Computed values

When ScBi4Se7 in P-3m1 is calculated with rVV10, the average volume per atom is 29.0 Å³/atom. We ran PET-OMat-S (machine-learned potential) on SrPdNiBiSb in P4/nmm and found that its average volume per atom is 23.3 Å³/atom. We ran SevenNet-l3i5 (machine-learned potential) on MgIn3 in Pm-3m and found that its average volume per atom is 25.5 Å³/atom. We ran r2SCAN+D3(BJ)-ATM on ordered Ba0.25Sr0.75PtTe in C2/m (+0.5% uniaxial strain parallel to [010]) and found that its average volume per atom is 26.8 Å³/atom.